crystal  space group  case  functional  remark  result
IrGe4  P3121  -  vdW-DF3-opt1  -  DOS within ~0.4 eV of E_F 0.252 states/eV per atom
Ti2Ni  I4/mcm  neutral point defect Ni(Ti), 24-atom cell  HSE06  -  DOS within ~0.4 eV of E_F 0.840 states/eV per atom
Sc4Ir2PdZn  R-3m  point defect Ga(Zn), 1 in 4  PBEsol  -  DOS within ~0.4 eV of E_F 0.564 states/eV per atom
MgSc2Pd3  P4/mmm  -  OFR2  -  DOS within ~0.4 eV of E_F 0.541 states/eV per atom
CaCu2AlS4  I-42m  point defect Cd(Al), 1 in 4  PBEsol  -  DOS within ~0.4 eV of E_F 0.320 states/eV per atom
Pd13Te3  Fd-3m  point defect In(Pd) (next to 10 Pd and 4 Te), 1 in 26  PBEsol  -  DOS within ~0.4 eV of E_F 0.594 states/eV per atom
Heusler ScAu2Al  -  point defect Pb(Al), 1 in 8  HSE06  -  DOS within ~0.4 eV of E_F 0.306 states/eV per atom
TaNbCo3Al3  P4mm  neutral point defect Ta(Nb), 32-atom cell  PBEsol  -  DOS within ~0.4 eV of E_F 0.827 states/eV per atom; spin polarization near the Fermi level 1.28 %; net spin magnetic moment per cell 1.323 Bohr magnetons; max. atomic spin moment m_s 0.116 Bohr magnetons
NiAs-type AlP  P63/mmc  B substituting for Al, 1 in 18  OFR2  -  DOS within ~0.4 eV of E_F 0.188 states/eV per atom
SnSi6C2Ge5  R3m  point defect Ga(Si) (site 5 of 6), 1 in 18  mBEEF  -  DOS within ~0.4 eV of E_F 0.085 states/eV per atom
Zr3In2Al  P4/mmm  neutral point defect H(i), 24-atom cell  r2SCAN  -  DOS within ~0.4 eV of E_F 0.580 states/eV per atom
TiAu4  C2/m  point defect Pd(Ti), 1 in 6  HSE03  -  DOS within ~0.4 eV of E_F 0.335 states/eV per atom
Ta5B2Ge  Fmmm  point defect Nb(Ta) (4-fold site), 1 in 20  r2SCAN+SOC  -  DOS within ~0.4 eV of E_F 0.313 states/eV per atom
VIr3  Pm-3m  point defect Hf(V), 1 in 8  PBEsol  -  DOS within ~0.4 eV of E_F 0.610 states/eV per atom
CaAu2In  Fm-3m  Hg substituting for Au, 1 in 16  r2SCAN+SOC  -  DOS within ~0.4 eV of E_F 0.354 states/eV per atom
HfTi2RuO8  Pmmm  point defect Zr(Ti) (site 2 of 2), 1 in 6  r2SCAN+rVV10  not the ground state  DOS within ~0.4 eV of E_F 0.121 states/eV per atom; spin polarization near the Fermi level -97.15 %; net spin magnetic moment per cell 6 Bohr magnetons; max. atomic spin moment m_s 1.268 Bohr magnetons
Ge5Si4C  Imm2  Al substituting for Si (site 1 of 4), 1 in 20  PBEsol  -  DOS within ~0.4 eV of E_F 0.109 states/eV per atom
CaNi4Ge6  I-42m  -  r2SCAN+rVV10  -  DOS within ~0.4 eV of E_F 0.413 states/eV per atom
Pt2NiCuAl6  P3m1  neutral point defect V(Al) (next to 3 Cu and 3 Pt), 30-atom cell  HLE17  -  DOS within ~0.4 eV of E_F 0.248 states/eV per atom
L12 Au3Cu  -  point defect Pb(Au), 1 in 24  HISS  -  DOS within ~0.4 eV of E_F 0.239 states/eV per atom
NbPtGe  P-6m2  neutral point defect V(Nb), 36-atom cell  HSE06  -  DOS within ~0.4 eV of E_F 0.418 states/eV per atom
NbMo2Si6  C222  -  r2SCAN+rVV10+SOC  -  DOS within ~0.4 eV of E_F 0.255 states/eV per atom
NbW2Ta  Immm  -  HISS  -  DOS within ~0.4 eV of E_F 0.636 states/eV per atom
WAl5  C2/c  point defect Ta(W), 1 in 6  r2SCAN  -  DOS within ~0.4 eV of E_F 0.223 states/eV per atom